DFT results

formula, system, method, remark, "site-to-site standard deviation of the formation energy at void-adjacent sites for the dissociated form (two OH), q = 0 [eV]"
one absorbed water molecule (undissociated or split into a hydroxyl pair) in an amorphous oxide with cation ratio In:Ga:Zn = 1:1:2, "Fermi level at E_C, referenced to water vapour", HSE06 (relaxed in HSE06), "a learned potential made the glass; not checked against measurements, and a related check on crystals missed; without dispersion", 0.37